Simulation summary

When the (100) surface of Pd3 Se1 [Cmcm, #63] (3.8 Å thick) is calculated with HISS (remark: doubtful: it includes the strain energy of another functional's geometry), the γ$_{surf}$ is 1.24 J m⁻².

We ran GGA-PBEsol on Ag1 Sb1 Se3 [C2/m, #12] (remark: without LO-TO splitting) and found that its top zone-centre optical mode is 268 cm⁻¹.